{"formula": "Bi₂RuAlO₆", "sg": "I4/m", "xc": "LDA", "formation energy per atom [eV/atom]": -1.82}
{"formula": "Ni3Au3Sn2", "sg": "Pm", "xc": "MACE-MPA-0 (machine-learned potential)", "formation energy per atom [eV/atom]": -0.04}